Computed values

formula & system & functional & remark & shortest Ti–Si bond length [Å] & max. Ti-Si bond distance [Å] & d(Ti–O_ads) [Å] & d(Ti–C_ads) [Å] \\
\hline
bare C54-TiSi2(001) & surface Ti atom (bonded to 8 Si, and to O and C of the adsorbate; level with the adsorbate-free surface's top heavy atom) beside reacted W(CO)6 (split into C6O5W (on Si and Ti) and O (on Si and Ti)), coverage 0.64 per nm² & r²SCAN+rVV10 & the thin slab distorts; the surface is metastable, as it has a lower form; other products may be lower & 2.59 & 3.01 & 2.32 & 2.50 \\